Computed values

| Crystal | Symmetry | System | Functional | Theoretical bandgap energy [eV] |
|---|---|---|---|---|
| trigonal SrPbMgH$_{6}$ | P3m1, no. 156 | - | DFT-HSE06 | 2.22 |
| orthorhombic ordered Ta$_{0.5}$Nb$_{0.5}$Pd$_{2}$ | Cmmm, no. 65 | biaxially strained by +2% in the (001) plane | DFT-PBEsol | 0.00 |